fluorinated α-Al2O3(1-102), with 8.2 terminal F and 8.2 bridging F per nm², band of the Al-F stretch of F bonded to Al (the lower in wavenumber of 2 such; 9 modes per cell), A_cell = 1.2 nm² by r2SCAN+rVV10 (remark: not checked against measurements) -> IR intensity per cell with the field normal to the surface 0.1 km/mol
hydroxylated m-HfO2(-111) with terminal and bridging OH coverages of 2.3 and 2.3 nm⁻², N atom (bonded to 2 H and N; accepting an H bond from O, donating an H bond to O) of intact adsorbed N2H4, coverage = 0.76/nm2 by HSE06 ΔSCF on r2SCAN+rVV10 geometries (remark: its lab check passed, but had no case like this) -> binding energy E_b of the nitrogen 1s level with respect to the vacuum level of the surface without adsorbates (calibrated to one measured line) 405.67 eV
vacancy of Se in free-standing monolayer WSe2 (2H) under 2% biaxial compression by hybrid DFT (HSE06) -> charge state with the lowest formation energy at midgap E_F 0.00 e, maximum stable defect charge q_max 0.00 e, lower limit of the stable charge-state range -1 e
L12 Al3Lu by PBEsol + Boltzmann transport with electron-phonon scattering (remark: the same calculation in r2SCAN missed its lab check on Hall coefficients for a constant mean free path) -> initial slope dρ_H/dB of the ordinary Hall resistivity at 295 K (negative if electron-like) -2.24 ×10⁻¹⁰ m³/C, Hall mobility limited by electron-phonon scattering at T = 295 K 30 cm² V⁻¹ s⁻¹